First-principles data

crystal, space group, theory, computed band gap [eV]
Cs₃SrSiS₄I, C2/c, DFT-HSE06, 4.1
SrTa₂Si₄O₁₄, Cm, DFT-HSE06, 5.5